Simulation summary

gaseous PtI4 by ωB97M(2)//PBE0-D3(BJ) (remark: the program warned about an electronic state; a species has a lower, rearranged form) → singlet–triplet gap, E(triplet) − E(singlet) 3.9 kJ/mol
gaseous Ni(C2H5)Cp by PBE0-D3(BJ)//ωB97X-D3(BJ) → triplet energy relative to the singlet state 1.4 kJ/mol
gaseous Rh(C2H5)Cl2 by ωB97M-V//ωB97X-D3(BJ) (remark: a ground state's spin is unsure) → triplet energy relative to the singlet state 8.9 kJ/mol
gaseous [VMe4]2 by r²SCAN-D4//PBE0-D3(BJ) (remark: a ground state's spin is unsure) → singlet–triplet gap, E(triplet) − E(singlet) 0.0 kJ/mol
gaseous Ru(CH2CHCH2)2 by r²SCAN-D4//ωB97X-D3(BJ) → triplet energy relative to the singlet state 4.9 kJ/mol
gaseous Ru(PF3)3 by r²SCAN-D4//PBE0-D3(BJ) (remark: a ground state's spin is unsure) → singlet–triplet gap, E(triplet) − E(singlet) 3.6 kJ/mol
gaseous [WEt5]2 by ωB97M-V//PBE0-D3(BJ) (remark: spin-contaminated; a ground state's spin is unsure) → singlet–triplet gap, E(triplet) − E(singlet) 6.2 kJ/mol
gaseous Cu(NH2)2Cl by ωB97M-V//ωB97X-D3(BJ) (remark: spin-contaminated) → triplet energy relative to the singlet state 12.4 kJ/mol
gaseous Mo(CH2SiH2CH2SiH2N(CH3)2)(N(CH3)2)3 by PBE0-D3(BJ)//ωB97X-D3(BJ) → triplet energy relative to the singlet state 6.9 kJ/mol
gaseous Ni(dmap)2, dmap: 1-dimethylamino-2-propoxide by ωB97M-V//ωB97X-D3(BJ) → triplet energy relative to the singlet state 12.9 kJ/mol
gaseous [V(NHMe)4]2 by r²SCAN-D4//PBE0-D3(BJ) (remark: a ground state's spin is unsure) → singlet–triplet gap, E(triplet) − E(singlet) 0.8 kJ/mol
gaseous RhH(SiH3)Cl3 by ωB97M-V//ωB97X-D3(BJ) (remark: a ground state's spin is unsure; a species has a lower, rearranged form) → triplet energy relative to the singlet state 29.5 kJ/mol
gaseous PdI2 by PBE0-D3(BJ) → singlet–triplet gap, E(triplet) − E(singlet) 25.2 kJ/mol
gaseous RuO2(SiH3O)2 by PW6B95-D3(BJ)//ωB97X-D3(BJ) → triplet energy relative to the singlet state 28.3 kJ/mol
gaseous CoH(CH3O)(CO)2(NO) by r²SCAN-D4//ωB97X-D3(BJ) (remark: spin-contaminated; a species has a lower, rearranged form) → triplet energy relative to the singlet state 48.3 kJ/mol
gaseous ZrMe2 by r²SCAN-D4//PBE0-D3(BJ) (remark: a ground state's spin is unsure) → singlet–triplet gap, E(triplet) − E(singlet) -7.7 kJ/mol